Task: estimate the r2SCAN meta-GGA result for Ba2MgCl6 (P-62m, hexagonal).
Answer: density 3.692 g/cm³, mean distance to the nearest neighbour 2.967 Å, lattice constant a 8.129 Å, lattice constant c 4.021 Å and mean distance from the Mg site to its 9 nearest neighbours 2.958 Å